{"formula": "vacant O site near the amorphous HfO2/monolayer MoS2 interface", "case": "at a depth of 1.6 Å in amorphous HfO2 from interface 2, 3-fold coordinated by Hf", "xc": "r2SCAN+rVV10", "remark": "one site in one model; shallow levels aren't counted; the defect moves or rebonds away from this site; a lower structure may be missing", "charge state stable throughout the bandgap of single-layer MoS2 [e]": 2}